Computed values

With HSE06-D3//r2SCAN+rVV10, we obtain for SiH3(NMe2) adsorbed on α-cristobalite SiO2(101) with 4.9 Si-CH3 per nm² (intact molecule, surface coverage 0.61 nm^-2) (remark: not checked against measurements) an energy of adsorption, negative when adsorption is favorable of -0.39 eV. With RPBE//rev-vdW-DF2, we obtain for the Cl adatom on Si-terminated tetragonal MoSi₂(112) at an initial N coverage of 9.7 nm⁻² (supercell area of 1.24 nm²) (remark: the same calculation in rev-vdW-DF2 missed its lab check on clean surfaces; the surface itself rearranges; the layer has a lower arrangement that the search missed; may include a further rebuilding of the surface) an Ead (negative = bound) of -3.56 eV and an adsorption energy penalty vs. the clean surface (positive = weaker binding) of -0.11 eV. With rev-vdW-DF2//r2SCAN+rVV10, we obtain for CF₂ adsorbed on bare wurtzite-phase ZnO(101̄0) (intact molecule, surface coverage 0.75 nm^-2) (remark: not checked against measurements; a bond of the surface opens) an energy of adsorption, negative when adsorption is favorable of -2.23 eV. Calculations on SiMe3(OH) adsorbed on fluorinated α-Al2O3(0001), with 15.3 bridging F per nm² (intact molecule, surface coverage 0.73 nm^-2) with HSE06-D3//r2SCAN+rVV10 (remark: not checked against measurements) yield an energy of adsorption, negative when adsorption is favorable of -0.44 eV. With optB88-vdW//rev-vdW-DF2, we obtain for CH3F adsorbed on N/Ti-terminated TiN(100) (remark: the same calculation in rev-vdW-DF2 missed its lab check) an Ead (negative = bound) of -0.45 eV and a formation energy relative to CH₄(g), HF(g) and H₂(g) of 0.62 eV. Calculations on SiH₂I₂ on clean NiAl(110) (intact molecule, surface coverage 1.08 nm^-2) with r2SCAN+rVV10 (remark: this method missed its lab check; partly dissociated, with a bond stretched by over 18%) yield an energy of adsorption, negative when adsorption is favorable of -2.18 eV. Calculations on pyridine adsorbed on bare Ge(100), with buckled dimers (p(2×2)) (intact molecule, surface coverage 0.78 nm^-2) with RPA@PBEsol//r2SCAN+rVV10 (remark: this method missed its lab check) yield an energy of adsorption, negative when adsorption is favorable of -1.33 eV. With RPBE//rev-vdW-DF2, we obtain for SiF₃CH₃ adspecies on the Si termination of TaSi₂(101̄2) (remark: the same calculation in rev-vdW-DF2 missed its lab check) an Ead (negative = bound) of 0.08 eV and a reaction energy of formation from gaseous CH₄, SiH₄, HF and H₂ of -3.29 eV. With HSE06-D3//r2SCAN+rVV10, we obtain for SiBr4 adsorbed on Si(100)-(2×1), with one H on each dimer atom (coverage 0.85 per nm², intact) (remark: not checked against measurements) an energy of adsorption, negative when adsorption is favorable of -0.58 eV. With HSE06-D3//r2SCAN+rVV10, we obtain for atomic Cl adsorbed on bare rutile SnO2(110) (coverage 0.78 per nm²) (remark: not checked against measurements; depends on the slab's thickness) an energy of adsorption, negative when adsorption is favorable of -1.53 eV and an adsorption energy relative to ½ Cl₂ of -0.22 eV. Calculations on SiCl₄ on (111)-oriented diamond with a single hydrogen atom bonded to every surface carbon (intact molecule, surface coverage 1.14 nm^-2) with HSE06-D3//r2SCAN+rVV10 (remark: not checked against measurements) yield an energy of adsorption, negative when adsorption is favorable of -0.41 eV. Calculations on HF adsorbed on a free monolayer of MoSe2 (coverage 0.66 per nm², intact) with HSE06-D3//r2SCAN+rVV10 (remark: not checked against measurements) yield an energy of adsorption, negative when adsorption is favorable of -0.16 eV. With RPBE-D3//r2SCAN+rVV10, we obtain for SiH2(NMe2)2 adsorbed on amorphous HfO2 with 6.7 OH per nm² (intact molecule, surface coverage 0.84 nm^-2) (remark: not checked against measurements; one small patch, and a learned potential made the glass) an energy of adsorption, negative when adsorption is favorable of -1.04 eV. With HSE06-D3//r2SCAN+rVV10, we obtain for trisilylamine adsorbed on a free monolayer of h-BN (intact molecule, surface coverage 0.74 nm^-2) (remark: not checked against measurements) an energy of adsorption, negative when adsorption is favorable of -0.60 eV. Calculations on CHF3 adsorbed on hydroxylated monoclinic ZrO2(-111), with 4.5 bridging OH per nm² (coverage 0.75 per nm², intact) with HSE06-D3//r2SCAN+rVV10 (remark: not checked against measurements) yield an energy of adsorption, negative when adsorption is favorable of -0.52 eV. With RPBE//rev-vdW-DF2, we obtain for Al(CH₃)₂Br/γ-TiAl(110) (Al-terminated) (remark: the same calculation in rev-vdW-DF2 missed its lab check) an Ead (negative = bound) of -0.52 eV and an energy of formation from Al(s), HBr(g), CH₄(g) and H₂(g) of -0.27 eV. With HSE06-D3//r2SCAN+rVV10, we obtain for adsorbed ClF₃ on rutile TiO₂(110) after fluorination to 5.2 terminal plus 5.2 bridging F per nm² (intact molecule, surface coverage 0.87 nm^-2) (remark: not checked against measurements; depends on the slab's thickness; the surface is metastable, as it has a lower form) an energy of adsorption, negative when adsorption is favorable of -0.28 eV. With optB88-vdW//rev-vdW-DF2, we obtain for Ru(tmm)(CO)3 adsorbed on Ru/Si-terminated CsCl-type RuSi(110) (tmm: trimethylenemethane) (remark: the same calculation in rev-vdW-DF2 missed its lab check) an Ead (negative = bound) of -0.56 eV and an energy of formation from Ru(s), CH₄(g), H₂O(g) and H₂(g) of 9.38 eV. With r2SCAN+rVV10, we obtain for SiH(NMe2)3 adsorbed on bare NiSi(010), in the setting Pnma, whose b is the shortest axis (intact molecule, surface coverage 0.89 nm^-2) (remark: not checked against measurements; the thin slab distorts; the surface is metastable, as it has a lower form; at best metastable, as a reacted form is lower in r2SCAN+rVV10) an energy of adsorption, negative when adsorption is favorable of -1.95 eV. Calculations on SiFI₃ adsorbed on Si-terminated MnP-type RhSi(011) (axes b < a < c) with optB88-vdW//rev-vdW-DF2 (remark: the same calculation in rev-vdW-DF2 missed its lab check; some starts fell apart, so it may be short-lived) yield an Ead (negative = bound) of -0.98 eV and a reaction energy of formation from gaseous HF, SiH₄, HI and H₂ of -4.25 eV. With rev-vdW-DF2, we obtain for Cl(ads) on Mo₃Si(110) (Si termination, C₆H₆ precoverage 3.0 nm⁻²) (supercell area of 2.03 nm²) (remark: this method missed its lab check on clean surfaces) an Ead (negative = bound) of -3.51 eV. With rev-vdW-DF2, we obtain for Al(CH₃CH(CH₂)CH₃)3 adsorbed on Al/Sc-terminated Al₃Sc(111) (remark: this method missed its lab check) an Ead (negative = bound) of -1.57 eV and a formation energy referenced to solid Al and gas-phase CH₄ and H₂ of 6.23 eV. Calculations on Al(CH₃)F₂* on W(110) with optB88-vdW//rev-vdW-DF2 (remark: the same calculation in rev-vdW-DF2 missed its lab check; some starts fell apart, so it may be short-lived) yield an Ead (negative = bound) of -1.89 eV and an energy of formation from Al(s), CH₄(g), HF(g) and H₂(g) of -4.23 eV. With r2SCAN+rVV10//rev-vdW-DF2, we obtain for CH₂CHCHCH₂* on Ru(0001) (remark: the same calculation in rev-vdW-DF2 missed its lab check) an Ead (negative = bound) of -2.91 eV and a reaction energy of formation from gaseous CH₄ and gaseous H₂ of 2.44 eV.